Calculated properties

With SevenNet-l3i5+D3(BJ) (machine-learned potential), we obtain for LiAg3TiSe4 in P-43m a bulk modulus of 32 GPa. Calculations on Zr2MoIn in P4/mmm with PET-OMat-S (machine-learned potential) yield a bulk modulus of 109 GPa. With PBEsol, we obtain for hexagonal ScRhGa intermetallic in P-6m2, no. 187 a bulk modulus of 133 GPa. Calculations on K5AgO2Po in P4/mmm with PET-MAD-S 1.6 (machine-learned potential) yield a bulk modulus of 23 GPa. Calculations on tetragonal magnesium lead selenide (Mg2PbSe4) in I-42m, no. 121 with LDA yield a bulk modulus of 25 GPa. With MACE-MPA-0 (machine-learned potential), we obtain for monoclinic lead hafnium titanium oxide (Pb2HfTiO6) in Cm, no. 8 a bulk modulus of 106 GPa. With PBEsol, we obtain for Fe2NiPb in F-43m a bulk modulus of 153 GPa. With PBEsol, we obtain for cubic mercury rhodium oxide (HgRh2O4) in Fd-3m, no. 227 a bulk modulus of 176 GPa. With PBEsol, we obtain for tetragonal tantalum zinc antimonide (TaZn2Sb) in I-4m2, no. 119 a bulk modulus of 132 GPa. Calculations on monoclinic Hf3TiRu2Pt2Sb4 in C2, no. 5 with SevenNet-l3i5 (machine-learned potential) yield a bulk modulus of 145 GPa. With PBEsol, we obtain for hexagonal Ti3C2As in P63/mmc, no. 194 a bulk modulus of 202 GPa. With PBEsol, we obtain for triclinic Ag2AlInSeS3 in P1, no. 1 a bulk modulus of 65 GPa. Calculations on orthorhombic Hf6CuAg5 intermetallic in Cmm2, no. 35 with PBEsol yield a bulk modulus of 133 GPa. Calculations on tetragonal gold palladium arsenide (AuPd5As) in P4/mmm, no. 123 with SevenNet-0 (machine-learned potential) yield a bulk modulus of 140 GPa. With HSE06, we obtain for tetragonal Pd2AgAl intermetallic in P4/mmm, no. 123 a bulk modulus of 135 GPa. Calculations on tetragonal sodium bismuth tetrafluoride in P4/mmm, no. 123 with LDA yield a bulk modulus of 74 GPa.